Computed values

formula	space group	method	result	lab value
Pb$_2$PtNa	No. 63	r2SCAN-L	mass density 10.27 g/cc; DOS at E$_F$ 0.37 per eV per atom	-
β-sodium monouranate	No. 61	r2SCAN meta-GGA	mass density 5.75 g/cc; E$_{hull}$ (compound itself excluded from the hull) 18 meV per atom; cohesive energy (E$_{coh}$) 5.51 eV per atom	Na2UO4 (orthorhombic, Fmmm): density = 5.51 g/cm³
Pt$_2$Se$_3$	No. 166	optB86b-vdW	mass density 10.31 g/cc; E$_{hull}$ (compound itself excluded from the hull) 7 meV per atom; DOS at E$_F$ 0.29 per eV per atom	-
bcc Fe	Im-3m	r2SCAN meta-GGA	mass density 7.88 g/cc; E$_{hull}$ (compound itself excluded from the hull) 0 meV per atom; cohesive energy (E$_{coh}$) 4.66 eV per atom; DOS at E$_F$ 0.73 per eV per atom	density = 7.86 g/cm³ (pure), cohesive energy = 418 kJ/mol, or 4.33 eV per atom (heat of atomization)